Simulation summary

When L10 MnIr (evaluated at temperature T = 600 K) is calculated with r2SCAN meta-GGA (remark: metallic, and in good metals electrons carry most of the heat; by PBEsol, their part is 78 W/(m K) at 300 K; the lattice part leaves out scattering by electrons, so may be too high), the a-axis phonon thermal conductivity κ_ph is 8.6 W m-1 K-1, the b-direction phonon thermal conductivity k_ph is 8.6 W m-1 K-1 and the κ_L along c is 6.9 W m-1 K-1.
When electrons in γ-MoC (P-6m2) is calculated with HSE06+SOC, the thermoelectric power at 300 K and a carrier density of 1e+18 cm⁻³ is 7 μV K⁻¹, the thermoelectric power at 300 K and a carrier density of 1e+19 cm⁻³ is 7 μV K⁻¹, the thermoelectric power at 300 K and a carrier density of 1e+20 cm⁻³ is 7 μV K⁻¹ and the thermoelectric power at 300 K and a carrier density of 1e+21 cm⁻³ is 6 μV K⁻¹.
We ran r2SCAN meta-GGA on L12 Mn3Ir and found that its Mn-projected ⟨ω_ph⟩ is 203 cm⁻¹ and its Ir-projected ⟨ω_ph⟩ is 115 cm⁻¹.
We ran r²SCAN+SOC on electron carriers in CaMg2Sb2 (No. 164) (remark: The undoped crystal's own electrons and holes change the coefficient by 10 μV/K or more up to 10¹⁸ per cm³ at 900 K, and the second set's often at heavier doping and lower temperature too. Those values hang on the gap, and on giving electrons and holes the same relaxation time. r2SCAN usually makes a gap too narrow. HSE06 gives these bands a gap of 1.14 eV) and found that its (PF/τ)_max (300 K) is 16 ×10¹⁰ W/(m K² s), its (PF/τ)_max (600 K) is 44 ×10¹⁰ W/(m K² s) and its (PF/τ)_max (900 K) is 74 ×10¹⁰ W/(m K² s).
When Ag3VSe3S (R3m) is calculated with r²SCAN and r²SCAN+rVV10, the highest LO frequency of the IR-active modes is 405 cm⁻¹.
We ran r²SCAN+U on LaMoO4 (C2/c) (at 600 K) and found that its 100 × F_cubic/F_harmonic at classical thermal displacements is 21, its four-phonon percentage of the total scattering rate of heat-carrying phonons is 15 and its wave-like tunneling share of κ_L in percent is 31.
We ran r²SCAN+SOC on p-type transport in CdZnTeSe (No. 160) and found that its thermoelectric power at 300 K and a carrier density of 1e+18 cm⁻³ is 379 μV K⁻¹, its thermoelectric power at 300 K and a carrier density of 1e+19 cm⁻³ is 197 μV K⁻¹, its thermoelectric power at 300 K and a carrier density of 1e+20 cm⁻³ is 90 μV K⁻¹ and its thermoelectric power at 300 K and a carrier density of 1e+21 cm⁻³ is 29 μV K⁻¹.
When chalcopyrite copper indium telluride (evaluated at temperature T = 300 K) is calculated with r²SCAN+rVV10, the median mean free path of heat-carrying phonons is 130 nm, the median speed of heat-carrying phonons is 1.8 km/s and the median relaxation time τ of the heat carriers is 77 ps.
When Sr2BiInO6 (No. 14) is calculated with r2SCAN meta-GGA, the vibrational free energy at 50 K is 52 meV per atom, the vibrational free energy at 100 K is 50 meV per atom, the vibrational free energy at 200 K is 37 meV per atom, the vibrational free energy at 298 K is 16 meV per atom, the vibrational free energy at 600 K is -87 meV per atom and the vibrational free energy at 1000 K is -282 meV per atom.
When Ba2BiInS5 (No. 36) (evaluated at temperature T = 600 K) is calculated with r²SCAN+rVV10, the 100 × F_cubic/F_harmonic at classical thermal displacements is 30, the four-phonon percentage of the total scattering rate of heat-carrying phonons is 15 and the wave-like tunneling share of κ_L in percent is 24.
We ran r2SCAN meta-GGA on LaRu3B2 (No. 191) and found that its maximum phonon energy is 83 meV.
When Ba2Sr(BO3)2 (No. 166) (evaluated at temperature T = 300 K) is calculated with r2SCAN meta-GGA, the grain-interior phonon thermal conductivity parallel to a at 100 nm grain size is 1.4 W m-1 K-1, the κ_L along b in a single 100 nm grain is 1.4 W m-1 K-1 and the c-axis lattice thermal conductivity of a single 100 nm grain is 1.1 W m-1 K-1.